{"formula": "Li2Bi2GaO5(OH)5", "sg": "P1", "xc": "r2SCAN+D4", "ΔEf [eV/atom]": -1.3}
{"formula": "trigonal Ni3InGa3", "sg": "P-3m1, #164", "xc": "r²SCAN", "ΔEf [eV/atom]": -0.3}